Boltzmann equation in PET-OMat, on a structure that the potential relaxed and DFT didn't run on VF2 (space group Pa-3), temperature: 300 finished: phonon ⟨Γ/ω⟩ at room temperature (MLIP, BTE) = 1.07 %, relative coherence contribution to the lattice thermal conductivity at room temperature (BTE, machine-learned potential) = 2.85 %, four-phonon scattering fraction for heat-carrying phonons at room temperature (BTE, MLIP) = 7.9 %, phonon mean free path at which the normalized cumulative κL reaches 0.5 (BTE with an MLFF, T = 300 K) = 22.9 nm
Boltzmann equation in PET-MAD, on a structure that the potential relaxed and DFT didn't run on Mo4ZrZn2N8 (space group P2/m), temperature: 300 finished: phonon ⟨Γ/ω⟩ at room temperature (MLIP, BTE) = 0.76 %, relative coherence contribution to the lattice thermal conductivity at room temperature (BTE, machine-learned potential) = 2.06 %, four-phonon scattering fraction for heat-carrying phonons at room temperature (BTE, MLIP) = 8.9 %, phonon mean free path at which the normalized cumulative κL reaches 0.5 (BTE with an MLFF, T = 300 K) = 20.3 nm